Simulation summary

- As-for-Si substitution at the abrupt interface of SiO₂ with (111)-oriented Si, 1.95 × 10¹⁴ atoms per square centimeter: DFT-HSE06 (remark: includes band bending; an idealized interface; this method failed its lab check) potential step from the dopant (rise of SiO2's bands against Si's) -0.79 eV